DFT results

Formula	Space group	Functional	Cell volume per atom [A^3/atom]
FeW$_{3}$	R-3m	r²SCAN	14.9